GGA-PBE predicts that a two-dimensional (2D) nanosheet of HfSTe (remark: doubtful) has a work function of 4.66 eV.

GGA-PBE predicts that Sr2PbTi3O9 (P4/mmm) (under 4 GPa) (remark: doubtful) has a hole mass (harmonic mean over directions) of 1.458 m_e.

GGA-PBE gives TiMoMn2 (Fm-3m) a density of states within about 0.2 eV of the Fermi level of 0.359 states/eV per atom, a mean Fermi velocity of 3.465 10⁵ m/s, a shear modulus (Hill average) of 108.6 GPa, a Young's modulus (Hill average) of 281.5 GPa, an elastic constant C11 of 447.1 GPa and an elastic constant C12 of 121.3 GPa.

LDA gives ScGa2PO7 (Cm) (ε_[010] = +0.75%, uniaxial) a mean electron mass of 0.47 electron masses.

GFN1-xTB (tight binding) predicts that W2MoNbS8 (P-6m2) has an elastic constant C33 of 88.24 GPa and an elastic constant C44 of 7.11 GPa.

HSE06 predicts that Ti3PtS8 (R-3m) has a computed band gap of 0.85 eV.

GGA-PBE gives NiSi2 (Fm-3m) (ε_[111] = -1%, uniaxial) a density of states within about 0.2 eV of the Fermi level of 0.303 states/eV per atom, a mean Fermi velocity of 6.773 10⁵ m/s, an energy relative to the unstrained cell of 0.808 meV/atom and a uniaxial stress, positive in tension of -1.952 GPa.

GGA-PBEsol predicts that ordered InP0.6Sb0.4 (I-4m2) has a volume of 28.8 Å³ per atom.

GGA-PBEsol gives Co2Au3 (R-3m) (on the lattice of Co2Cu3) a density of states within about 0.2 eV of the Fermi level of 0.894 states/eV per atom, a spin polarisation near the Fermi level of -68.82 % and a largest spin moment on one atom of 1.518 μB.

r²SCAN predicts that ordered InGa0.5Al0.5O3 (P-6m2) (remark: doubtful: it includes the strain energy of another functional's geometry) has an energy of formation of -2.24 eV per atom.

r²SCAN+rVV10 gives Mn2Fe2PtNi5 (P4mm) (ε_[001] = -1%, uniaxial) a net moment of 1.76 μB per atom.

EAM (force field) predicts that Fe5Co2PdNi2 (P4/mmm) (remark: doubtful: it relaxed to a cell whose proportions differ from the given one's by over 8%) has a bulk modulus of 158 GPa.

SevenNet-0 (machine-learned potential) predicts that Ti4CrFe2Co (R3m) has an energy of formation of -0.40 eV per atom.

PBE+D3(BJ) gives Hf3Ta2S2Se8 (Cm) (+2% biaxial strain in the (010) plane) a volume of 23.1 Å³ per atom.

PET-OMat-S (machine-learned potential) predicts that In2Ag3Bi2 (C2/m) has a bulk modulus of 50 GPa.

PBE+SOC predicts that Ta2NbGe6 (C222) (remark: doubtful: it includes the strain energy of another functional's geometry) has an energy of formation of -0.26 eV per atom.

HSE06 gives a two-dimensional (2D) nanosheet of BaSnO2 (remark: doubtful) an ionization potential of 4.70 eV.

GGA-PBE gives Al5InN6 (P31m) (+3% biaxial strain in the (0001) plane) a strain normal to the (0001) plane of -1.760 %.

GGA-PBE gives Pt3Zn3AlPb (Amm2) a volume of 16.9 Å³ per atom.

LDA predicts that ZrGe (Pnma) has a density of states within about 0.2 eV of the Fermi level of 0.232 states/eV per atom.

GGA-PBEsol predicts that Sr2TiPbO6 (I4/m) has an energy of formation of -2.52 eV per atom.

GGA-PBE predicts that Si4GeC3 (P-43m) (-3% isotropic strain within the (110) plane) has a volume of 12.4 Å³ per atom.

GGA-PBE predicts that PbTi2GeO6 (P4mm) has a computed band gap of 1.40 eV.

GGA-PBEsol predicts that Na2PdC2 (P-3m1) has a shear modulus (Hill average) of 21.72 GPa, a Young's modulus (Hill average) of 56.75 GPa, an elastic constant C11 of 47.18 GPa, an elastic constant C12 of 20.73 GPa and an elastic constant C13 of 16.16 GPa.

vdW-DF-cx gives rock-salt SiC a density of states within about 0.2 eV of the Fermi level of 0.157 states/eV per atom and a mean Fermi velocity of 5.055 10⁵ m/s.

GGA-PBE gives ordered Sn0.2Si0.8C (I-4m2) (-0.75% isotropic strain within the (100) plane) a volume of 11.4 Å³ per atom.

rev-vdW-DF2 predicts that Pb2CGe (P3m1) has a lattice constant a of 3.623 Å, a lattice constant c of 25.49 Å, a density of 8.577 g/cm³, a mean distance to the nearest neighbour of 2.571 Å, a shortest distance from Ge to its first shell of neighbours of 2.837 Å and a longest distance from Ge to its first shell of neighbours of 3.261 Å.

PET-OMat-S+D3(BJ) (machine-learned potential) predicts that Ga3BAs3Sb (Cm) has a shear modulus (Hill average) of 37.51 GPa, a Young's modulus (Hill average) of 95.51 GPa, a Poisson's ratio (Hill average) of 0.273, a Vickers hardness (empirical estimate) of 5.663 GPa, a longitudinal speed of sound in a polycrystal of 4.718 km/s and a transverse speed of sound in a polycrystal of 2.635 km/s.

LDA predicts that Rb2Cr2O7 (C2/c) (ε_[010] = +3%, uniaxial) has an energy relative to the unstrained cell of 1.283 meV/atom and a uniaxial stress, positive in tension of 1.011 GPa.

GFN1-xTB (tight binding) predicts that AlB6N7 (Fmm2) has a volume of 10.2 Å³ per atom.

PET-OMat-S (machine-learned potential) gives RuCoSi2 (P4/mmm) an energy of formation of -0.50 eV per atom.

GGA-PBEsol predicts that NiSn (Pm-3m) (at the lattice parameters of NiAl) has a mean distance to the nearest neighbour of 2.480 Å and a mean distance from the Sn site to its 8 nearest neighbours of 2.480 Å.